First-principles data

r2SCAN with semicore states predicts that an In atom (bonded to 5 O at 2.06 to 2.30 Å) in a-InGaZnO$_4$ (cooling rate 3 K/ps) (quenched, defect-free, sample ID 2) (remark: such values missed their lab check, which had only other elements; a learned potential made the glass) has a ¹¹⁵In quadrupolar coupling constant C_Q of -292 MHz.